Ge(110), with one H on each top Ge atom, after replacing 2.2 H per nm² by Cl, removal of one surface atom as GeCl(g), 1.36 nm² cell by RPBE//r²SCAN+rVV10 (remark: not checked against measurements; an upper bound) => minimum removal energy over the sites sampled, any ligands coming from the surface 3.02 eV
the aqueous reaction HCl + Sn(OH)3(OSnF3) → SnF3Cl + Sn(OH)4, undissociated molecules at 1 mol/L in pure water, no explicit solvent by r²SCAN-D4/SMD//B3LYP-D4 (remark: checked against only a few measurements) => reaction Gibbs energy Δ_rG at 25 °C -48.9 kJ/mol
bare Mo(110), band of the rock of CH3 bonded to Mo and Si (the 3rd highest in wavenumber of 3 such; one mode per cell) at the reacting site after the step SiHMe3 → SiMe3* + H*, 1.1 nm² cell by rev-vdW-DF2 (remark: not checked against measurements; the product may have lower forms) => integrated IR absorption intensity per cell, polarised along the surface normal 0.0 km/mol
gaseous OsBr2, name: osmium dibromide by binary-encounter-Bethe (BEB) theory on G0W0 levels//ωB97X-D3(BJ) (remark: not checked against measurements) => maximum total ionisation cross section by electron impact 14.4 Å², E(σ_max) for electron-impact ionization 63 eV
Mo3Si in Pm-3n, #223, interstitial Cl (Cl(i)) diffusion, at the highest saddle for diffusion in three dimensions, Cl next to 3 Mo and 2 Si by DFT-r2SCAN => closest Cl-Mo contact 2.20 angstrom, closest Cl-Si contact 2.43 angstrom, d(Cl–nearest ideal Mo site) 1.73 angstrom, Cl jump distance 1.45 angstrom
three-step thermal ALD of Ni2Al3 with Ni(CO)4, AlCl3 and H2 pulses, in that order, on Al-terminated Ni2Al3(10-11), doses: 10 Pa for 2 s then 100 Pa for 10 s then 100 Pa for 10 s, with 5 s purges by a mean-field microkinetic model on rev-vdW-DF2 (worse than guessing on published processes) (remark: this model missed its lab check; growth from the precursor alone may be false; the model has no sink for the precursor's carbon, so any that stays limits growth; unlimited, CVD-like growth from an endless supply of gas, off the film's composition, with solid C favoured; the precursor alone deposits more if its residues can form a compound; not yet steady) => net GPC (Al, 300 °C) 0.00 atoms/nm², net GPC (Ni, 300 °C) 2700 atoms/nm²
oxygen-vacancy–hydrogen complex near the interface of m-HfO2(001) grown on a-SiO2, 0.5 Å into the monoclinic HfO2 from interface 2 by DFT-r2SCAN (remark: one site in one model; not checked against measurements) => binding energy (positive if bound) relative to interstitial H 3.2 Å into the amorphous SiO2 (Fermi level at the CBM of monoclinic HfO2) 1.41 eV
bare anatase-phase TiO2 (101) substrate, F atom (bonded to 2 Ti of the surface) of reacted NF3 (split into NO (with O from the slab, with no bond to the surface) and 3 × F (on Ti)), coverage 0.86 per nm² by r²SCAN ΔSCF on r²SCAN+rVV10 geometries (remark: its lab check passed, but had no case like this; other products may be lower) => F 1s BE (vs. E_vac of the adsorbate-free surface, one-point calibration to experiment) 690.53 eV
clean rutile SnO2(110) surface, O atom (in CHO2; bonded to C, and to Sn of the surface; one of 2 alike) of reacted HCOOH (split into CHO2 (on Sn) and H (on O)), coverage 0.78 per nm² by HSE06 ΔSCF on r²SCAN+rVV10 geometries (remark: its lab check passed, but had no case like this; other products may be lower) => O 1s BE (vs. E_vac of the adsorbate-free surface, one-point calibration to experiment) 538.93 eV, O 1s relative binding energy (substrate line set to zero) 1.92 eV
the gas-phase protolysis Mo(OH)3Cl + H2O → Mo(OH)4 + HCl by collision-limit rate theory on ωB97M-V//ωB97X-D3(BJ) (remark: this method missed its lab check on rates; no saddle was found, and the real rate may be far lower) => log₁₀ of the upper-bound fraction of reactive collisions at 100 °C (infinite-pressure limit) -9.3, log₁₀ of the upper-bound fraction of reactive collisions at 200 °C (infinite-pressure limit) -7.2, log₁₀ of the upper-bound fraction of reactive collisions at 300 °C (infinite-pressure limit) -5.9, log₁₀ of the upper-bound fraction of reactive collisions at 400 °C (infinite-pressure limit) -4.9
non-crystalline Ga-Zn oxide of metal composition Ga:Zn = 1:1, O atom (bonded to 2 Ga and 2 Zn at 1.92 to 2.14 Å) (the lower in coupling of 2 such), defect-free, quenched sample 4 by DFT-r2SCAN (remark: such values missed their lab check; a learned potential made the glass) => ¹⁷O quadrupole coupling constant (C_Q) 1.63 MHz, electric field gradient asymmetry parameter 0.72
H transfer from adsorbed CH3OH to the surface, leaving adsorbed CH3O, on Ir(211) already bearing 1.6 MeCp ligands per square nanometer, 1.82 nm² cell by harmonic transition-state theory on r²SCAN+rVV10//rev-vdW-DF2 (remark: the same calculation in rev-vdW-DF2 missed its lab check on clean surfaces' barriers) => log10 k_f(200 °C) in s⁻¹ 9.3, log10 k_f(300 °C) in s⁻¹ 9.9, log10 k_f(400 °C) in s⁻¹ 10.4, log10 of the reverse reaction rate per site in s⁻¹ at unit coverages and 300 °C 1.8